With r2SCAN meta-GGA, we obtain for an In atom (bonded to 6 O; 2.66 Å from the defect) at interstitial H (charge -1; as a hydroxyl; nearest metals Ga at 2.4 Å, In at 2.7 Å, In at 2.7 Å, In at 2.8 Å and In at 2.8 Å) in amorphous mixed oxide of indium, gallium and zinc in the atomic proportions 2:1:1 (remark: not checked against measurements; a learned potential made the glass; metals trap two of the electrons, and in HSE06 such forms are almost never as stable as charge +1; without the cell's charged background, about 0.2 eV higher per unit of positive charge; with the core hole its sign may differ) an initial-state ΔBE(In 1s) vs. the In mean in the defect-free film of -0.39 eV and an In 1s binding energy shift without final-state effects, relative to the same atom in the absence of the defect of -0.15 eV.

With r2SCAN with semicore states, we obtain for an O atom (bonded to 1 In, 1 Ga and 1 Zn at 1.82 to 2.17 Å) in amorphous mixed oxide of indium, gallium and zinc in the atomic proportions 1:3:2 (defect-free, quenched sample 2) (remark: such values missed their lab check; a learned potential made the glass) a ¹⁷O quadrupole coupling C_Q (eQV_zz/h) of 4.95 MHz.

With r2SCAN+rVV10, we obtain for atomic F adsorbed on AlN(10-10), with one F on each top Al and one H on each top N (coverage 1.08 per nm²) (remark: a bond of the surface opens) a d_min(F_ads-Al_surf) of 1.71 angstrom.

With r2SCAN+rVV10, we obtain for hydroxylated anatase-phase TiO2(001), 4.7 terminal OH per nm², after adsorbing 0.8 HF per nm² (1.28 nm² cell) (remark: a rebuilt layer, which a real surface needn't reach) a ΔE_vac vs. the unmodified surface (referenced to the potential deep in the slab) of -0.17 eV.

With harmonic transition-state theory on rev-vdW-DF2, we obtain for CH3CH2CH3(ads) → CH3CH2CH2(ads) + H(ads) on Si-terminated tetragonal WSi2(112) (remark: this method missed its lab check on barriers) a log10(k_f/s⁻¹) at 200 °C of -2.0, a log10(k_f/s⁻¹) at 300 °C of 0.3, a log10(k_f/s⁻¹) at 400 °C of 2.0, a log10 of the reverse reaction rate per site in s⁻¹ at unit coverages and 300 °C of -6.3 and a log10 of the reactive uptake coefficient per gas-surface collision at T = 300 °C of -12.1.

Calculations on P substituting for Si at the (101) twin boundary in MnP-type NiSi (one solute atom per 1.01 nm²) with RPBE (remark: not checked against measurements; the fracture surfaces are metastable) yield a Rice-Wang strengthening energy per solute atom (positive = strengthening, negative = embrittling), solute in its most stable site on either fracture surface of -0.88 eV.

Calculations on the reaction Hf(TMEDA)* + 4 F* → Hf vacancy + HfF4(TMEDA)(g) (TMEDA = tetramethylethylenediamine) at a top Hf atom (originally bonded to 6 F) on HfF4(100) (1.52 nm² cell) with HSE06-D3(BJ)//r2SCAN+rVV10 (remark: not checked against measurements) yield a desorption energy of the volatile etch product of 2.96 eV.

Calculations on Cu on Ta's site in amorphous Ta50C25N25 (mean over sites) with RPBE on r2SCAN geometries (remark: not checked against measurements; a learned potential made the glass; only 2 sites gave a value; sites were chosen for an easy hop of the host's atom) yield an energy barrier for hopping into an adjacent Ta vacancy of 0.33 eV.

With transition-state theory on rev-vdW-DF2//r2SCAN+rVV10, we obtain for the reaction NMe2* → MeN=CH2* + H* (ligand's decomposition on a metal; following HNMe2 → NMe2* + H) on Ru(0001) clean surface (1.01 nm² cell) a log10 of the rate coefficient for crossing the barrier, in s⁻¹, at 100 °C of 8.9, a log10 of the rate coefficient for crossing the barrier, in s⁻¹, at 200 °C of 9.7, a log10 of the rate coefficient for crossing the barrier, in s⁻¹, at 300 °C of 10.3 and a log10 of the rate coefficient for crossing the barrier, in s⁻¹, at 400 °C of 10.7.

Calculations on an O atom (bonded to 1 In and 2 Ga; 2.70 Å from the defect) at an O vacancy (charge +2; the missing O was bonded to 3 In and 1 Ga; nearest metals In at 2.0 Å, In at 2.2 Å, Ga at 2.8 Å, In at 2.8 Å and In at 3.5 Å) in a-InGaZnO4 (cooling rate 270 K/ps) with HSE06 on r2SCAN geometries (remark: such values missed their lab check; a learned potential made the glass; the structure isn't a minimum in HSE06; includes a lasting rearrangement of the glass) yield a ¹⁷O quadrupole coupling C_Q (eQV_zz/h) of 6.51 MHz.

Calculations on a C atom (in C4H13N2Si; bonded to 3 H and N; one of 4 alike) of the adsorbed product of the step N-H* + SiH(NMe2)3 → N-SiH(NMe2)2* + HNMe2 on (0001)-oriented β-Si3N4 with surface concentrations of 6.0 × 10¹⁴ NH2/cm² and 6.0 × 10¹⁴ NH/cm² (coverage 0.67 per nm²) with r2SCAN on r2SCAN+rVV10 geometries (remark: the product may have lower forms) yield a ground-state Bader charge of C of 0.41 e, a Q_Bader of C (final state, incl. core-hole charge) of -0.74 e, a Bader electrons gained by the adsorbate upon core-hole creation (overestimates the charge transfer) of 0.10 and a spread of initial-state C 1s binding-energy shifts over like sites (maximum minus minimum) of 0.29 eV.

Calculations on the gas-phase dissociation Ru(EtCp)Et(CO)2⁺ → Ru(EtCp)(CO)2 + C2H5⁺ with ωB97M-V//ωB97X-D3(BJ) (remark: not checked against measurements) yield a dissociation energy at 0 K of 2.75 eV.